{"compound": "Al₄Si (aluminum silicide)", "space_group": "#87", "method": "DFT-PBEsol", "ΔE_f [eV per atom]": 0.05}
{"compound": "HfSn₂S₃Se₃", "space_group": "#146", "system": "ultrathin sheet, 1 layer", "method": "optPBE-vdW", "remark": "doubtful: it includes the strain energy of another functional's geometry", "ΔE_f [eV per atom]": -0.65}
{"compound": "In₃Ga₃PAs₅", "space_group": "#146", "method": "rSCAN", "ΔE_f [eV per atom]": -0.38}
{"compound": "intermetallic CoPt₂Ni₃", "space_group": "#164", "method": "DFT-PBEsol", "ΔE_f [eV per atom]": 0.03}
{"compound": "In6AlP7", "space_group": "R3m", "method": "PET-MAD-S 1.6 (machine-learned potential)", "ΔE_f [eV per atom]": -0.41}
{"compound": "NbSiC2", "space_group": "Pmn21", "method": "DFT-PBEsol", "ΔE_f [eV per atom]": 0.12}
{"compound": "VCo3Ni2", "space_group": "C2/m", "method": "DFT-PBEsol", "remark": "doubtful", "ΔE_f [eV per atom]": -0.10}
{"compound": "intermetallic Nb₆PtAl", "space_group": "#200", "method": "PET-OMat-S (machine-learned potential)", "ΔE_f [eV per atom]": -0.31}